## C4N4O4Si [P21/c]
B3LYP results
calculated bandgap energy: 7.56 eV

## Pd3Nb2S8 [P-3m1]
r²SCAN+D3(BJ) results
cell volume per atom: 23.9 Å3/atom